Computed values

Calculations on KTlCdBr4 (P21/m) with r²SCAN+rVV10 yield a nearest-neighbour Cd–Br distance of 2.57 Å, a nearest-neighbour Tl–Br distance of 3.28 Å and a nearest-neighbour K–Br distance of 3.30 Å.
With r²SCAN+rVV10 shifted to the HSE06 gap, we obtain for AlNa3Se3 (P21/c) a n (E ∥ b, λ = 589 nm) of 2.13, a real part of the refractive index at 589 nm with the electric field 47° off the a axis of 2.14 and a refractive index at 589 nm at 18° to the c axis of 2.15.